First-principles data

[DFT-r2SCAN] amorphous InGaZnO4, O atom (neighbours Zn at 1.95 Å (which has 3 O), Zn at 1.98 Å (4 O), In at 2.15 Å (6 O), In at 2.34 Å (6 O); 2.83 Å from the defect) at an O vacancy holding one H (charge 0; as H on metal; the missing O was bonded to 1 In, 1 Ga and 1 Zn; nearest metals In at 1.9 Å, Zn at 2.0 Å, Ga at 2.3 Å, In at 2.8 Å and In at 3.5 Å) (remark: not checked against measurements; a learned potential made the glass; it may ionize in a larger cell; this form is never the stable one in HSE06): Fermi contact coupling A_iso of ¹⁷O = -51.1 MHz, oxygen-17 principal hyperfine parameter A of smallest magnitude = -41.9 MHz, ¹⁷O HFC tensor principal value of intermediate magnitude = -42.1 MHz, ¹⁷O hyperfine coupling Azz (largest-magnitude principal value) = -69.2 MHz